Co<sub>4</sub>PdNi (P-6m2, no. 187) / EAM (force field) / incompressibility 174 GPa
La<sub>2</sub>RuRh<sub>3</sub>Si<sub>2</sub>P<sub>2</sub> (C2, no. 5) / MACE-MPA-0 (machine-learned potential) / incompressibility 122 GPa
AgMnTiS<sub>4</sub> (Imma, no. 74), substitutional Cu on the Ag site (CuAg), sublattice concentration 1/4 / LDA (remark: doubtful: it includes the strain energy of another functional's geometry) / substitution energy -0.59 eV
ordered LaP<sub>0.25</sub>Sb<sub>0.5</sub>As<sub>0.25</sub> (Cmmm, no. 65) / HSE12s / computed E<sub>g</sub> 0.00 eV
MnFe<sub>4</sub>Co (P3m1, no. 156) / PBEsol / wavenumber of the lowest-lying optical phonon at the Brillouin zone centre (negative if imaginary) 108.9 cm^-1
Co3AgPd2Sb6 (R-3) / optB86b-vdW / density of states within about 0.4 eV of the Fermi energy 0.643 states/eV per atom
CdHg3ZnS5 (Cm), neutral Hg-on-S antisite (site 1 of 5), 30-atom cell, from the pure elements / HSE06 (remark: doubtful: it includes the strain energy of another functional's geometry) / formation energy E<sub>f</sub> 4.36 eV
Pd<sub>2</sub>Au (C2/c, no. 15) / PET-MAD-S 1.6 (machine-learned potential) / atomic volume 16.0 A^3/atom
Co<sub>5</sub>CuAl<sub>6</sub> (010) surface (Cmmm, no. 65), film thickness 12.1 Å / PBEsol / specific surface energy 2.11 J m⁻²
W2Si3Ge (Amm2) / r2SCAN / atomic volume 13.8 A^3/atom
SrAu<sub>2</sub>Ag<sub>2</sub> (I4/mmm, no. 139), substitutional In on the Ag site (InAg), sublattice concentration 1/10 / MACE-MPA-0 (machine-learned potential) / substitution energy -0.48 eV
Cr<sub>3</sub>As (Pm-3n, no. 223), neutral H at an interstitial site (H<sub>i</sub>), supercell size: 32 atoms / r2SCAN / largest host-atom relaxation distance 0.069 angstrom
Sc<sub>2</sub>IrCo (110) surface (Fm-3m, no. 225), film thickness 4.4 Å / BEEF-vdW (remark: doubtful: the cells may be in different spin or electronic states, so their differences needn't come from the stated change) / density of states within about 0.2 eV of the Fermi energy 0.668 states/eV per atom
MoAs<sub>2</sub> (Cmc2<sub>1</sub>, no. 36), neutral As monovacancy (VAs) (5-fold site), As-rich limit, 36-atom supercell / HSE06 (remark: doubtful: it includes the strain energy of another functional's geometry) / formation energy E<sub>f</sub> 3.67 eV
BaPtSn<sub>3</sub> (I4mm, no. 107), substitutional Ga on the Sn site (GaSn) (8-fold site), sublattice concentration 1/15 / optB88-vdW (remark: doubtful: it includes the strain energy of another functional's geometry) / substitution energy 0.07 eV
Ta<sub>6</sub>W<sub>5</sub>Mo (010) surface (Immm, no. 71), film thickness 6.8 Å / PBEsol / specific surface energy 3.24 J m⁻²
Fe3Al2B2 (Cmmm), (100) surface, 7.2 Å film / r2SCAN (remark: doubtful) / specific surface energy 2.64 J m⁻²
YMnSiN, (100) surface slab, thickness: approx. 7 Å, indexing: ordered cell, substitution: Co for outermost Mn / HISS / magnetic moment per atom 0.50 Bohr magnetons per atom
NbW, (111) surface slab, thickness ~7 Å, Mo replacing the outermost Nb atoms / PBEsol / mean nearest-neighbour distance 2.606 angstrom / thickness d from the bottommost to the topmost atom 5.934 angstrom / minimum distance d<sub>min</sub> from a substitution site to any atom in the rest of the slab 2.510 angstrom
Ni<sub>6</sub>Zn<sub>2</sub>N (111) surface (Fm-3m, no. 225), film thickness 12.5 Å / PBEsol+DMFT / maximum long-time d-shell magnetic moment in the paramagnetic phase 0.156 μ_B / maximum instantaneous local moment of a d shell 1.035 μ_B / quasiparticle mass renormalisation 1.583
SnAs, (10-10) surface slab, thickness ~10 Å, Sb replacing the outermost As atoms / HSE06 / work function Φ 4.54 eV
Au<sub>4</sub>Ag<sub>7</sub>Sb (C2/m, no. 12) / HSE06 / density of states within about 0.4 eV of the Fermi energy 0.217 states/eV per atom
CaAu<sub>2</sub>GaGe (P4/nmm, no. 129), neutral Ge monovacancy (VGe), supercell size: 30 atoms / r2SCAN / density of states within about 0.4 eV of the Fermi energy 0.402 states/eV per atom
rock-salt TmS / SevenNet-l3i5 (machine-learned potential) / enthalpy of formation -1.94 eV atom⁻¹